| Crystal | Symmetry | Case | Method | Remark | Result |
|---|---|---|---|---|---|
| B2 RuAl | Pm-3m | - | RPBE | not checked against measurements | electron-phonon coupling constant λ 0.366; transport electron-phonon coupling constant λtr 0.394; ωln (log-averaged phonon frequency) 18.1 meV |
| hydroxylated (-111) surface of monoclinic HfO2 with 2.3 terminal and 2.3 bridging OH groups per nm² | - | surface Hf atom (bonded to 7 O, and to F of the adsorbate; 1.9 Å below the adsorbate-free surface's top heavy atom) beside intact adsorbed WF6, adsorbed at an areal density of 0.76/nm² | HSE06 ΔSCF on r2SCAN+rVV10 geometries | its lab check passed, but had no case like this; less sure for a transition metal in a compound | EB(Hf 4f7/2) − EB(substrate Hf 4f7/2) 0.45 eV |
| silicon (Si) | - | substitutional Pd (PdSi), electrically neutral | r²SCAN | rough, as its electronic state depends on the k-points | d_Pd–Si (2 nearest Si) 2.34 Å; 3rd to 4th shortest Pd–Si interatomic distance 2.36 Å |
| amorphous SiO2 with 4.1 Si-CH3 per nm² | - | C atom (in a molecule with no bond to the surface; bonded to 2 H, N and C) of intact adsorbed (3-aminopropyl)triethoxysilane, coverage 0.69 per nm² | HSE06 ΔSCF on r2SCAN+rVV10 geometries | not checked against measurements; one small patch, and a learned potential made the glass | core-level C 1s binding-energy shift (relative to C bonded to 2 H, N and C in gaseous APTES) -1.01 eV |
| isolated neutral C–Pb atom pair | - | interaction energy as a fraction of the bare internuclear repulsion, lowest state identified | scalar-relativistic r2SCAN | not checked against measurements | screening function at an interatomic distance of 0.5 Å 0.0571; screening function at an interatomic distance of 0.6 Å 0.0386; screening function at an interatomic distance of 0.7 Å 0.0262 |
| amorphous InGaZnO4 of low density (5.53 g/cm³) | - | In atom (bonded to 6 O; 2.95 Å from the defect) at an O vacancy holding two H (charge +2; as one H on metal and a hydroxyl; the missing O was bonded to 3 In and 1 Ga; nearest metals Ga at 1.9 Å, In at 2.3 Å, In at 2.4 Å, In at 2.6 Å and In at 3.5 Å) | HSE06 on r2SCAN geometries | such values missed their lab check, which had only other elements; a learned potential made the glass; includes a lasting rearrangement of the glass | ¹¹⁵In NMR quadrupolar coupling parameter C_Q -85 MHz |
| Si(OEt)4 adsorbed on bare Ru(0001) | - | molecular adsorbate, areal density 0.99 nm⁻² | r2SCAN+rVV10 | - | E_def(surface) 0.10 eV; adsorbate preparation energy 0.34 eV; adsorbate-surface interaction energy E_int at the adsorbed geometry -2.47 eV; nonlocal correlation contribution to the adsorption energy (dispersion) -1.10 eV |
| niobium (Nb) | Im-3m | freestanding NW (wire axis ∥ [111], D = 0.75 nm), 7 atoms per unit cell, T = 300 K, transport along the wire axis | r²SCAN | not checked against measurements; magnetic here, unlike the bulk, perhaps spuriously | ballistic conductance Gb 6.94 G₀; ballistic conductance per unit cross-sectional area 1.21 ×10¹⁵ S/m²; ballistic conductance per unit area relative to bulk 0.653; conductivity normalised by its bulk value at the same constant τ 0.676; G↑/(G↑ + G↓) in the ballistic limit (↑ = majority spin) 62 % |
| pseudomorphic Nb/Re(0001) | - | - | GGA-PBEsol | the same calculation in r2SCAN+rVV10 missed its lab check on wetting | per-atom energy of deposited monolayer 1 relative to the unstrained bulk metal (negative if the film wets the substrate) 0.05 eV; Δγ = (EML/sub − E_sub − N E_bulk)/A 0.12 J m-2; burial energy per atom of the first monolayer, below the substrate's top layer 0.42 eV |
| gaseous InF3(C2H4) | - | name: (ethylene)trifluoroindium | binary-encounter-Bethe (BEB) theory on Hartree-Fock orbitals with an ωB97M-V threshold | not checked against measurements | 200 eV total electron ionisation (EI) cross-section 9.48 Å²; 500 eV total electron ionisation (EI) cross-section 6.21 Å²; 1000 eV total electron ionisation (EI) cross-section 3.95 Å² |
| OH-terminated 4H-SiC(0001) (one OH per surface Si atom) | - | (dimethylamino)trimethylsilane adsorbed, 0.98 nm² slab cell, gas phase at 10 Pa | transition-state theory on HSE06-D3(BJ)//r2SCAN+rVV10 | not checked against measurements; on the hexagonally stacked one of this polytype's two terraces | log10 of the equilibrium site occupancy (fraction of sites) by the intact molecule at 250 °C, neglecting reactions -8.5 |
| the gas-phase dissociative electron attachment e⁻ + C3F8 → i-C3F7 + F⁻ | - | parent molecule: octafluoropropane | ωB97M-V//ωB97X-D3(BJ) | not checked against measurements | thermodynamic energy threshold E_thr at 0 K 1.66 eV |
| In-Ga-Zn oxide (amorphous, 2:2:1 metal atomic ratio) | - | Ga atom (bonded to 4 O; 2.99 Å from the defect) at interstitial H (charge -1; as a hydroxyl; nearest metals Zn at 2.5 Å, Ga at 2.5 Å, In at 2.7 Å, Ga at 2.8 Å and Ga at 2.8 Å) | r²SCAN | not checked against measurements; a learned potential made the glass; metals trap two of the electrons, and in HSE06 such forms are almost never as stable as charge +1; without the cell's charged background, about 0.2 eV higher per unit of positive charge; with the core hole its sign may differ | initial-state ΔBE(Ga 1s) vs. the Ga mean in the defect-free film -0.35 eV; Ga 1s binding energy shift in the initial-state approximation, relative to the same atom without the defect 0.03 eV |
| near-interface Si dangling bond backed by three Si, HfO2 on Si(001) | - | 0.6 Å into the Si from interface 1, the upper (001) face of Si against HfO2, total charge 0, reaction: among the atoms of Si• + HF, a step that breaks Si-Si, Hf-F and O-H and forms Si-F, Si-H and O-Hf | r2SCAN + harmonic transition-state theory | one path at one site in one model; a more direct path may be much lower; an end point may not be fully relaxed; more than one step, with one saddle converged; only H's modes are counted, with one too many at the saddle; no tunnelling; not checked against measurements | ratio of forward rate constants for H and D, kf(H)/kf(D), at 125 °C 1.4; ratio of forward rate constants for H and D, kf(H)/kf(D), at 400 °C 1.2 |
| NiO bulk phase | Fm-3m | etch reaction NiO(s) + 2 H(Me2amd)(g) → Ni(Me2amd)2(g) + H2O(g) (Me2amd = N,N'-dimethylacetamidinate) | ωB97M-V//r2SCAN+rVV10 | only r2SCAN+rVV10 has a lab check's verdict | net reaction energy per atom removed 1.61 eV |
| reaction EtCpH* → (EtCp)* + H* on Ru/Si-terminated CsCl-type RuSi(110) | - | EtCpH: 1-ethylcyclopentadiene | harmonic transition-state theory on rev-vdW-DF2 | this method missed its lab check on barriers | base-10 logarithm of the forward reaction rate constant in s⁻¹ at 200 °C 6.1; base-10 logarithm of the forward reaction rate constant in s⁻¹ at 300 °C 7.4; base-10 logarithm of the forward reaction rate constant in s⁻¹ at 400 °C 8.4; log10(k_rev/s⁻¹) at 300 °C, per site at unit coverages 7.5; log10 of the reactive sticking coefficient at 300 °C -0.1 |
| polar orthorhombic (Pca21) Hf0.5Zr0.5O2 with Ga on 6.25% of the cation sites and compensating vacancies on 1.56% of the O sites | - | clamped to the polar phase's (111) plane at +3% biaxial strain, in its own lowest orientation, one quasi-random Hf15Zr15Ga2O63 cell | GGA-PBEsol | not checked against measurements; the best-oriented polar phase is strongly distorted | shortest cell edge in the pseudocubic setting 5.085 Å; middle pseudocubic lattice parameter 5.126 Å; maximum pseudocubic lattice parameter 5.239 Å |
| Cl-terminated Ge(100)-(2×1) (one Cl per dimer atom) | - | recoil ejection of Cl from the surface, individual trajectory of chlorine recoiling perpendicularly outward from the very top of the slab, initial kinetic energy 4.043 eV, 1 Cl–Ge bond to the surface, 0 K, 1.28 nm² cell | r2SCAN molecular dynamics | - | site-projected magnetic moment of the Cl (atomic spheres) at 13.19 fs 0.00 Bohr magnetons; site-projected magnetic moment of the Cl (atomic spheres) at 25.24 fs 0.00 Bohr magnetons; site-projected magnetic moment of the Cl (atomic spheres) at 43.66 fs 0.00 Bohr magnetons; site-projected magnetic moment of the Cl (atomic spheres) at 68.14 fs 0.46 Bohr magnetons; site-projected magnetic moment of the Cl (atomic spheres) at 99.4 fs 0.51 Bohr magnetons |
| HZO (HfZrO4) | Pc | Fe-for-Hf substitution (FeHf), polar orthorhombic phase, Hf and Zr in alternate (001) planes, charge 0, spin 3, about C1 symmetry, nucleus: Zr with 7 O at 2.02 to 2.29 Å, 3.69 Å from the atom with the most spin | HSE | a lower, rearranged state exists | atomic spin population (Voronoi partitioning) 0.007 electrons; integrated s spin density inside the atomic PAW sphere 0.002 electrons; spin-up minus spin-down p occupation in the atom's PAW sphere 0.001 electrons; Nd↑ − Nd↓ in the atom's PAW sphere 0.004 electrons |
| SiH3I(a) → SiH3(a) + I(a) on the Si-terminated (10-12) face of NbSi2 | - | - | harmonic transition-state theory on RPBE//rev-vdW-DF2 | it probably has a faster way to split; the reactant is unbound in this method, so this means little | base-10 logarithm of the forward reaction rate constant in s⁻¹ at 200 °C 9.0; base-10 logarithm of the forward reaction rate constant in s⁻¹ at 300 °C 9.6; base-10 logarithm of the forward reaction rate constant in s⁻¹ at 400 °C 10.0 |
| pristine (100) surface of TiN | - | MoOCl4 adsorbed on a full inhibitor layer of butylphosphonic acid (bound by BuPO3H2 → PC4H10O3* + ½ H2; 5.6 per nm²), less one molecule per cell,, simulation cell cross-section 1.78 nm² | rev-vdW-DF2//r2SCAN+rVV10 | not checked against measurements; the adsorbed precursor is ionized, so this holds only at about one per cell | adsorption energy of the intact molecule, negative when bound -1.45 eV |
| elementary step AlH2I* + * → AlHI* + H* on θ-CuAl2(001) with Al termination | - | - | r2SCAN+rVV10//rev-vdW-DF2 | this method puts whole depositions too far uphill | surface reaction energy ΔE, each adsorbate in its own cell 0.27 eV |
| thermal ALD of RhSi on Si-terminated MnP-type RhSi(011) (b < a < c) using RhCl3 followed by SiH4 and then H2 | - | doses: 10 Pa for 2 s then 100 Pa for 10 s then 100 Pa for 10 s, with 5 s purges | a mean-field microkinetic model on optB88-vdW//rev-vdW-DF2 (worse than guessing on published processes) | this model missed its lab check; growth from the precursor alone may be false; some by-products' volatility is assumed; saturation is unsure, as dense layers rebuild the surface; self-limited growth; the amount may depend on the film's assumed reach | net GPC (Rh, 100 °C) 2.9 atoms/nm²; net GPC (Si, 100 °C) 3.5 atoms/nm² |
| monoclinic Hf0.75Zr0.25O2, space group P21/c, doped with lanthanum (6.25% of cation sites) and containing 1.56% compensating oxygen vacancies | - | zero stress, one Hf23Zr7La2O63 special quasirandom structure (SQS) | LDA | - | orientationally averaged static dielectric constant, clamped cell 18.6; smallest principal value of εr^S (static) 15.4; intermediate principal clamped static permittivity ε^S 19.4; largest principal low-frequency dielectric constant, clamped (fixed strain) 20.9 |
| wz-GaN with a cation-site B concentration of 4.17% | - | (0001) film, biaxial strain ε = 0%, one quasi-random cation arrangement in a Ga46B2N48 cell | r2SCAN+rVV10 | the same calculation in HSE06 missed its lab check | calculated VBM–CBM gap (counting any defect levels) 2.47 eV |
| wz-Al0.75Sc0.25N with a cation-site Gd concentration of 12.5% | - | zero stress, one Al30Sc12Gd6N48 special quasirandom structure (SQS) | r2SCAN+rVV10 | not checked against measurements | unit-cell parameter a 3.323 Å; lattice constant c 5.058 Å |
| N on Se's site beside a vacancy of Se across the layer in free-standing monolayer 2H-MoSe2 | - | - | HSE | not checked against measurements | uncharged-defect formation energy (μ from N2 gas and solid Se) 3.55 eV |
| solid W(C4H6)(CO)4 (C4H6 has SMILES C=CC=C) | - | molecular crystal, sp. gr. P-1, Z(primitive) = 2, assumed isotypic with the Cr analogue | PBE0-D4//rev-vdW-DF2 | the same calculation in rev-vdW-DF2 missed its lab check on differences between like compounds | static-lattice sublimation energy 82.9 kJ mol⁻¹; ΔH_sub(298 K) 77.4 kJ mol⁻¹; D4 dispersion correction to the static sublimation energy 81.9 kJ mol⁻¹ |
| reaction of H2O2 with Sc(OH)2(H2O)–OSc(OH)2(H2O) (model compound for Sc2O3) in water that cleaves the Sc–O linkage but not the reagent's O–O bond | - | 3 additional explicit H₂O, etchant at 1 mol L⁻¹, path starting with binding of the new group at the metal center | PBE0-D3(BJ)/SMD//B3LYP-D4 | this method missed its lab check; the change with temperature is unreliable; the metal has fewer neighbors than in many solids, so may react far more easily than its film; the metal may hold too few waters; ωB97M-V's barriers on metals are below measured ones; forms with a further bridge, which can be much lower, were left out | common logarithm of the transition-state theory (TST) rate per bond per second in 1 molar etchant at 80 °C 7.2 |
| dissociative ionization channel Cu(allyl)(g) + e⁻ → Cu(g) + allyl⁺(g) + 2 e⁻ | - | - | r2SCAN-D4//ωB97X-D3(BJ) | not checked against measurements | thermodynamic energy threshold E_thr at 0 K 10.10 eV |
| the reaction Co(acac)2* → Co(acac)* + acac* on Si-terminated CoSi2(111) | - | acac: acetylacetonate | harmonic transition-state theory on r2SCAN+rVV10//rev-vdW-DF2 | the same calculation in rev-vdW-DF2 missed its lab check on barriers; may be bound too weakly, as this method favours another spin; DFT didn't follow the whole path | base-10 logarithm of the forward reaction rate constant in s⁻¹ at 200 °C 8.8; base-10 logarithm of the forward reaction rate constant in s⁻¹ at 300 °C 9.7; base-10 logarithm of the forward reaction rate constant in s⁻¹ at 400 °C 10.4; log10(k_rev/s⁻¹) at 300 °C, per site at unit coverages 2.7; log10 of the reactive sticking coefficient at 300 °C 0.0 |
| amorphous Ga-Zn-O with Ga:Zn = 2:1 | - | Zn atom (neighbours O at 1.91, 1.95, 2.05 and 2.07 Å; nearest metal Ga at 3.08 Å; 4.02 Å from the defect) at interstitial H (charge 0; as H on metal; nearest metals Zn at 1.7 Å, Zn at 2.8 Å, Ga at 3.2 Å, Ga at 3.3 Å and Ga at 3.4 Å) | r²SCAN | a learned potential made the glass; this form is never the stable one in HSE06 | local s spin magnetization inside the PAW sphere 0.000 electrons; on-site p spin magnetisation within the PAW radius 0.001 electrons; d component of the site-projected spin magnetisation (PAW sphere) 0.008 electrons |